When manganese(III) sulfide [C2/m] is calculated with DFT-r2SCAN, the volume is 18.6 Å^3/atom.